First-principles data

Task: estimate the PBEsol result for random substitution of tungsten by iodine in tungsten (Im-3m) (N$_{defects}$/N$_{sites}$ = 3.0/100).
Answer: root-mean-square displacement of the atoms from their lattice sites 0.04 Å and largest principal strain against the perfect crystal at equal volume (in any cell, uncertain by up to 2 points) 0.1 %

Q: What does HSE06 ΔSCF on r2SCAN+rVV10 geometries give for a Cl atom (in Cl4Ta; bonded to Ta, and to Hf of the surface) of the adsorbed product of the step O-H* + TaCl5 → O-TaCl4* + HCl on hydroxylated monoclinic HfO2(001), with 7.6 bridging OH per nm² (coverage 0.95 per nm²) (remark: not checked against measurements; the product may have lower forms)?
A: The core-level Cl 2p3/2 binding-energy shift (relative to Cl bonded to Ta in gaseous TaCl5, a mean over 5 such atoms) is -2.06 eV.

Task: estimate the PBEsol ΔSCF on r2SCAN geometries result for Al on La's site next to Ge on La's site in hexagonal La2O3 (P-3m1) (charge -1, atom: Al with 4 O at 1.77 to 1.83 Å, part of the defect) (remark: such values missed their lab check, which had only other elements).
Answer: core-level Al 2p binding-energy shift (relative to Al on La's site at charge 0) -0.18 eV

Task: estimate the harmonic transition-state theory on RPBE//rev-vdW-DF2 result for the bond-scission step SiIN(C(CH$_{3}$)(NCH$_{3}$))(CH$_{3}$)* -> SiN(C(CH$_{3}$)(NCH$_{3}$))(CH$_{3}$)* + I* on Sc/Si-terminated ScSi(010) in the c < a < b axis setting.
Answer: log10 of the forward rate constant in s⁻¹ (200 °C) 12.5, log10 of the forward rate constant in s⁻¹ (300 °C) 12.5, log10 of the forward rate constant in s⁻¹ (400 °C) 12.4 and log10 of the backward rate constant in s⁻¹ (300 °C, per site at unit coverages) -2.1

Task: estimate the PBEsol on r2SCAN+rVV10 geometries result for a free-standing (0001) film of 6 cation layers cut from wurtzite (P63mc) ZnO (2×2 cell, with 3 × (OH⁻ added on the positive face and H⁺ added on the negative face) per 36 Å² cell) (remark: not checked against measurements; unsure, as the film's gap is nearly or fully closed in r2SCAN+rVV10; sensitive to the arrangement of H).
Answer: vacuum level at the polarization's positive face minus that at its negative face 2.07 eV

Task: estimate the rev-vdW-DF2 result for atomic hydrogen incorporated interstitially just below the Al-terminated (001) facet of θ-CuAl$_{2}$ (H: 1.4 at./nm², strongest-binding site ≤ 2.15 Å deep).
Answer: height of H above the clean surface's top atoms -1.42 Å, distance from H to the nearest Al 1.78 Å and Bader charge of H -0.99 e

Q: What does ωB97M-V//ωB97X-D3(BJ) give for gaseous MnHCp?
A: The ground-state spin multiplicity is 6.

Q: What does ωB97M-V/SMD//B3LYP-D4 give for the second transition state in the aqueous oxidation of the Si-Si bond of SiH2F-SiH3 (a cluster model of silicon) by H2O2 with F⁻ (3 further explicit waters, etchant at 1 mol/L, its parts already together, multistep oxidation; at this point: Si-O forms, Si-Si breaks, O-O breaks and 2 H transfers)?
A: The Si-Si Wiberg bond order (bond to the leaving group) is 0.70, the intrinsic atomic orbital charge on the central Si is 1.08 e and the intrinsic atomic orbital charge on the leaving Si is 0.27 e.